Computed values

| compound | space group | case | functional | r2SCAN+rVV10 work of adhesion W_ad with Ag(001) [J/m^2] | wetting ratio W_ad/2γ with Ag(001) (r²SCAN+rVV10) | interface energy with Ag(001) (r2SCAN+rVV10) [J/m^2] |
|---|---|---|---|---|---|---|
| CaLuThB3N6 | P-1 | partner: Ag(001), face: (0 1 0) | r²SCAN+rVV10 | 1.23 | 0.48 | 1.56 |